Task: estimate the PBEsol result for SmZn2Al2 in I4/mmm, no. 139 (remark: not the ground state).
Answer: cell parameter a 4.148 Å and lattice constant c 10.93 Å

Q: What does r2SCAN give for CuIn5S4Se4 in P-42m, no. 111?
A: The cell parameter a is 5.714 Å and the lattice constant c is 11.35 Å.

Q: What does r2SCAN give for NaPSe3 in P-1, no. 2?
A: The cell parameter a is 6.855 Å, the cell length b is 7.075 Å, the lattice constant c is 7.120 Å, the density is 3.610 g cm⁻³, the mean nearest-neighbour (NN) spacing is 2.341 Å and the min. internuclear distance is 2.136 Å.

Q: What does r2SCAN give for Be2CdHgTe4 in I-4, no. 82?
A: The cell parameter a is 6.164 Å and the lattice constant c is 11.86 Å.

Q: What does r2SCAN give for substitutional vanadium on the lead site in rock-salt lead(II) telluride in Fm-3m, no. 225 (sublattice concentration 1/16)?
A: The cell parameter a is 6.502 Å, the average nearest-neighbor distance at the 6-coordinate dopant site is 3.013 Å and the volume change per atom is -1.553 %.

Task: estimate the r2SCAN result for the point defect Se_Br in Cs2SnBr2Cl4 in I4/mmm, no. 139 (sublattice concentration 1/8).
Answer: cell parameter a 7.648 Å, lattice constant c 10.35 Å, average distance from the impurity site to its closest neighbour 2.582 Å and volume change per atom -0.023 %

Q: What does r2SCAN give for InGa5Al2Sb8 in P1?
A: The cell parameter a is 4.375 Å, the cell length b is 7.551 Å and the lattice constant c is 15.06 Å.

Task: estimate the r2SCAN+rVV10 result for Mn substituting for Hg in cinnabar-type HgSe in P3221 (1 in 12).
Answer: cell parameter a 4.231 Å, lattice constant c 9.793 Å, average nearest-neighbor distance at the 2-coordinate dopant site 2.528 Å and volume change per atom -1.696 %

Q: What does r2SCAN give for the point defect Ba_Y in perovskite YGaO3 in Pnma, no. 62 (sublattice concentration 1/8)?
A: The cell parameter a is 5.542 Å, the cell length b is 7.607 Å, the lattice constant c is 5.317 Å, the average nearest-neighbor distance at the 8-coordinate dopant site is 2.647 Å and the volume change per atom is 2.116 %.

Q: What does r2SCAN give for Ni4AlGe in Pmc21?
A: The cell parameter a is 3.762 Å, the cell length b is 7.287 Å and the lattice constant c is 4.959 Å.

Task: estimate the r2SCAN result for the point defect N_O (site 2 of 5) in MgZn4O5 in R3m, no. 160 (sublattice concentration 1/20).
Answer: cell parameter a 3.221 Å, lattice constant c 39.55 Å, average nearest-neighbor distance at the 4-coordinate dopant site 1.941 Å and volume change per atom -0.146 %

Task: estimate the r2SCAN result for Nb substituting for Mo in Mo2GaC MAX phase in P63/mmc (1 in 16).
Answer: cell parameter a 3.067 Å, lattice constant c 13.06 Å, average nearest-neighbor distance at the 3-coordinate dopant site 2.156 Å and volume change per atom 0.514 %

Q: What does r2SCAN give for the point defect Ba_Rb in Rb2ZrBr6 in I4/m, no. 87 (sublattice concentration 1/8)?
A: The cell parameter a is 7.512 Å, the lattice constant c is 11.03 Å, the average nearest-neighbor distance at the 12-coordinate dopant site is 3.699 Å and the volume change per atom is -0.669 %.

Q: What does r2SCAN give for Sc4CuTe in P2_1/m, no. 11?
A: The cell parameter a is 5.754 Å, the cell length b is 6.027 Å and the lattice constant c is 8.068 Å.

Q: What does r2SCAN give for BaRu2Ge2 in Fddd, no. 70?
A: The cell parameter a is 6.482 Å, the cell length b is 10.57 Å and the lattice constant c is 12.60 Å.

Q: What does PBEsol give for the point defect Ag_Pd (next to 8 Pd, 2 Pt and 2 Rh) in RhPtPd6 in P4/mmm, no. 123 (sublattice concentration 1/24)?
A: The cell parameter a is 3.871 Å, the lattice constant c is 7.748 Å, the average nearest-neighbor distance at the 12-coordinate dopant site is 2.752 Å and the volume change per atom is 0.407 %.

Task: estimate the PBEsol result for Co6PtNi2Al3 in P-1, no. 2.
Answer: cell parameter a 4.392 Å, cell length b 5.055 Å and lattice constant c 6.676 Å

Q: What does r2SCAN give for O substituting for N (site 1 of 2) in Al6N2P3As in Cm (1 in 6)?
A: The cell parameter a is 13.50 Å, the cell length b is 3.699 Å, the lattice constant c is 8.494 Å, the average nearest-neighbor distance at the 4-coordinate dopant site is 2.159 Å and the volume change per atom is 1.500 %.

Q: What does r2SCAN give for the point defect In_Mg in MgYAu2 in P6_3/mmc, no. 194 (sublattice concentration 1/8)?
A: The cell parameter a is 4.648 Å, the lattice constant c is 9.029 Å, the average nearest-neighbor distance at the 6-coordinate dopant site is 2.853 Å and the volume change per atom is 0.386 %.

Task: estimate the r2SCAN result for Te substituting for Sb (site 5 of 6) in Ga5AlSb6 in Pm (1 in 12).
Answer: cell parameter a 7.571 Å, cell length b 4.374 Å, lattice constant c 10.67 Å, average nearest-neighbor distance at the 4-coordinate dopant site 2.764 Å and volume change per atom 1.750 %

Task: estimate the r2SCAN result for the point defect Au_Ga in HfCuGaAl in Pmmm, no. 47 (sublattice concentration 1/8).
Answer: cell parameter a 3.937 Å, cell length b 3.971 Å, lattice constant c 4.045 Å, average nearest-neighbor distance at the 12-coordinate dopant site 2.822 Å and volume change per atom 0.764 %

Q: What does HSE06 give for MgHg2Zn2Te5 in R3m, no. 160?
A: The cell parameter a is 4.506 Å, the lattice constant c is 55.35 Å, the density is 6.112 g cm⁻³, the mean nearest-neighbour (NN) spacing is 2.729 Å and the min. internuclear distance is 2.661 Å.

Task: estimate the PBEsol result for AgSnMnTe3 in P2_1/m, no. 11.
Answer: cell parameter a 7.961 Å, cell length b 4.057 Å, lattice constant c 9.750 Å, density 7.396 g cm⁻³, mean nearest-neighbour (NN) spacing 2.822 Å and angle β between the conventional lattice vectors a and c 108.7 degrees

Task: estimate the r2SCAN result for La2Pd4InAl3 in C222.
Answer: cell parameter a 6.198 Å, cell length b 6.523 Å and lattice constant c 10.13 Å